evGW0@PBEsol run on cesium hexafluorosilicate (Cs₂SiF₆) (space group Fm-3m), -1% biaxial strain in the (111) plane finished: calculated Eg = 11.5 eV
HSE06 run on Na₂LiCa₆N₃Te₃ (space group C2/m), on the lattice of Na2LiCa6N3Se3 finished: calculated Eg = 1.0 eV
HSE06 run on Cs₂SO₃ (space group P-3m1) finished: calculated Eg = 5.7 eV
HSE12 run on LiNbIrIn (space group F-43m) finished: calculated Eg = 1.4 eV
r²SCAN+SOC run on Pd₂Pt₆In (space group Imm2), +2.25% biaxial strain in the (100) plane finished: calculated Eg = 0.0 eV
PBEsol+DMFT run on TiMoS2Te2 (space group P3m1) finished: calculated Eg = 0.0 eV
HSE06 run on CsCl-type cobalt monosilicide (space group Pm-3m) finished: calculated Eg = 0.0 eV
HSE06 run on NiAs-type NbS (space group P63/mmc), +3% uniaxial strain along [1-100] finished: calculated Eg = 0.0 eV
PBEsol run on Cs₂HgF₆ (space group Fm-3m) finished: calculated Eg = 0.0 eV
HSE06 run on Al₅Ga₃Sb₄As₄ (space group Cm) finished: calculated Eg = 0.7 eV
TM run on C34H26 (space group P-1), at 1.5 GPa finished: calculated Eg = 1.6 eV
r2SCAN run on InGaAlAs₃ (space group I4mm) finished: calculated Eg = 0.0 eV